DFT results

Calculations on gaseous RuH2(PF3)4 (10 Pa in 100 Pa N2) with unimolecular rate theory on CCSD(T)//PBE0-D3(BJ) (remark: the same calculation in ωB97M-V missed its lab check on main-group rates) yield a log10(k_max / s⁻¹) for total one-step unimolecular decomposition at 100 °C, with k_max an upper bound of -6.4, a log10(k_max / s⁻¹) for total one-step unimolecular decomposition at 200 °C, with k_max an upper bound of -1.5, a log10(k_max / s⁻¹) for total one-step unimolecular decomposition at 300 °C, with k_max an upper bound of 1.9, a log10(k_max / s⁻¹) for total one-step unimolecular decomposition at 400 °C, with k_max an upper bound of 4.4 and a temperature giving an upper bound of 0.01 s⁻¹ on the total first-order rate constant for one-step unimolecular decomposition of 185 °C.
Calculations on gaseous CH3CH(CH3)CH(CH3)CH3 (10 Pa in 100 Pa N2) with unimolecular rate theory on ωB97M-V//PBE0-D3(BJ) (remark: this method missed its lab check on main-group rates; faster routes may be missing) yield a log10(k_max / s⁻¹) for total one-step unimolecular decomposition at 100 °C, with k_max an upper bound of -27.6, a log10(k_max / s⁻¹) for total one-step unimolecular decomposition at 200 °C, with k_max an upper bound of -17.4, a log10(k_max / s⁻¹) for total one-step unimolecular decomposition at 300 °C, with k_max an upper bound of -10.7, a log10(k_max / s⁻¹) for total one-step unimolecular decomposition at 400 °C, with k_max an upper bound of -6.0 and a temperature giving an upper bound of 0.01 s⁻¹ on the total first-order rate constant for one-step unimolecular decomposition of 520 °C.